First-principles data

## W2Nb2S3Se5 [No. 6], neutral V_W (next to 2 S and 4 Se), 24-atom simulation cell, with respect to the elemental phases
r2SCAN+D3(BJ) results
E_form: 4.2 eV

## Zn4Pt4Sr3 [No. 121], neutral V_Sr, 33-atom simulation cell, with respect to the elemental phases
HSE06 results
remark: doubtful: it includes the strain energy of another functional's geometry
E_form: 3.2 eV